Calculated properties

Compound & System & Theory & Remark & net growth per cycle (GPC) of Ru at 400 °C [atoms/nm²] \\
\hline
thermal atomic layer deposition of Ru on Ru(10-15) from Ru(dmbd)(CO)3 and O3, with the metal precursor dosed first & doses: 10 Pa for 2 s then 100 Pa for 10 s, with 5 s purges, dmbd: 2,3-dimethylbutadiene & a mean-field microkinetic model on RPBE//rev-vdW-DF2 (worse than guessing on published processes) & this model missed its lab check; every site acts as a step edge in the model; the precursor already loosens a ligand as it lands; the model has no sink for the precursor's carbon, so any that stays limits growth; saturation is unsure, as dense layers rebuild the surface; etching; that may be false, as this functional puts deposition too far uphill; the outcome rests on a by-product's vapour pressure, which is very unsure; etching may be this functional's error & -22000 \\